Within HSE06 hybrid DFT, In2AlP2As (I-4m2, tetragonal) is found to have a calculated band gap of 1.73 eV.
Ca4As2ClI (R-3m) was studied in PET-OMat-S (machine-learned potential), where its formation energy from the elements equals -1.58 eV per atom.